Computed values

| crystal | space group | theory | density of states N(E) averaged over approximately EF ± 0.2 eV [states/eV per atom] | avg. Fermi velocity vF [10⁵ m/s] | spin polarisation of the electronic states near the Fermi level [%] | Voigt–Reuss–Hill shear modulus [GPa] | Young's modulus (Voigt–Reuss–Hill average) [GPa] | single-crystal elastic constant C11 [GPa] |
|---|---|---|---|---|---|---|---|---|
| L12 Fe₃Ni | Pm-3m, No. 221 | PBEsol | 1.416 | 2.594 | 16.18 | 99.07 | 251.4 | 249.8 |